Calculated properties

Formula, Space group, System, Functional, Remark, Result
Ca₂Pd₂Cu, #71, -, MS-PBEl, -, density of states within about 0.4 eV of the Fermi level 0.350 states/eV per atom
V₂GaC MAX phase, -, "bismuth incorporated on the gallium sublattice (Bi_Ga), substitution level 1/8", PBEsol, -, density of states within about 0.4 eV of the Fermi level 0.622 states/eV per atom
CdB₂, #191, -, HSE06, -, density of states within about 0.4 eV of the Fermi level 0.177 states/eV per atom
Ta₅AlSi₂, #69, "indium incorporated on the aluminum sublattice (InAl), substitution level 1/4", BLYP, -, density of states within about 0.4 eV of the Fermi level 0.314 states/eV per atom
MgZnGa, #12, "neutral missing gallium atom (VGa), 24-atom supercell", HSE06, doubtful: a label or description may not fit the structure that was computed, density of states within about 0.4 eV of the Fermi level 0.260 states/eV per atom
UFeSi, #62, -, HISS, -, density of states within about 0.4 eV of the Fermi level 0.186 states/eV per atom
Sn₅Ge₉, #44, "arsenic incorporated on the germanium sublattice (AsGe) (site 7 of 9), substitution level 1/18", r2SCAN+rVV10, -, density of states within about 0.4 eV of the Fermi level 0.167 states/eV per atom
Sc₆Sb₅Se, #12, "neutral missing scandium atom (VSc) (site 1 of 2), 36-atom supercell", r²SCAN, -, density of states within about 0.4 eV of the Fermi level 0.216 states/eV per atom
Co₄AlSi₃Ge₄, #121, -, LAK, -, density of states within about 0.4 eV of the Fermi level 0.464 states/eV per atom
Ag₃In, #139, "gallium incorporated on the indium sublattice (GaIn), 20% Ga doping", HSE06, "doubtful: the k-mesh, or the interpolation on it, may be too coarse", density of states within about 0.4 eV of the Fermi level 0.246 states/eV per atom
In2Al2N3As, Pm, -, HSE06, -, density of states within about 0.4 eV of the Fermi level 0.073 states/eV per atom
CuCdZn₂O₄, #156, -, LDA, -, density of states within about 0.4 eV of the Fermi level 0.497 states/eV per atom; largest spin moment on one atom 0.000 μB
HfIrRhSn, #119, "zirconium incorporated on the hafnium sublattice (ZrHf), substitution level 1/8", HSE06, doubtful, density of states within about 0.4 eV of the Fermi level 0.138 states/eV per atom
Mg₂Pd₃Cu₃, #47, "lithium incorporated on the copper sublattice (LiCu) (next to 4 Cu, 4 Mg and 4 Pd), substitution level 1/12", r²SCAN, -, density of states within about 0.4 eV of the Fermi level 0.239 states/eV per atom
Al4NPAs2, Pmm2, "S substituting for N, 1 in 4", LDA, -, density of states within about 0.4 eV of the Fermi level 0.088 states/eV per atom
Zr₈Ga₄CN₃, #164, "neutral missing nitrogen atom (VN) (site 1 of 2), 48-atom supercell", LDA, -, density of states within about 0.4 eV of the Fermi level 0.426 states/eV per atom
BaSr₄Ca₄, #139, "neutral barium antisite on the strontium site (BaSr), 27-atom supercell", r²SCAN, -, density of states within about 0.4 eV of the Fermi level 1.226 states/eV per atom
BaIrIn₄, #51, -, HISS, -, density of states within about 0.4 eV of the Fermi level 0.262 states/eV per atom
Hf₂ZrCo₄Si₄, #71, "neutral hydrogen interstitial (Hᵢ), 33-atom supercell", r²SCAN, -, density of states within about 0.4 eV of the Fermi level 0.586 states/eV per atom
Ca₂LaAlN, #10, -, PBEsol, -, density of states within about 0.4 eV of the Fermi level 0.802 states/eV per atom
Ca₂Pt₄AuSn₃, #21, -, MS-B86bl, -, density of states within about 0.4 eV of the Fermi level 0.421 states/eV per atom
BaLaGeSn, #38, -, AM05, -, density of states within about 0.4 eV of the Fermi level 0.760 states/eV per atom
NiAs-type TiSe, P63/mmc, "Cr substituting for Ti, 1 in 18", r2SCAN+rVV10, "doubtful: the cells may be in different spin or electronic states, so their differences needn't come from the stated change", density of states within about 0.4 eV of the Fermi level 0.665 states/eV per atom
La₄AsTe₃, #139, -, LDA, -, density of states within about 0.4 eV of the Fermi level 0.644 states/eV per atom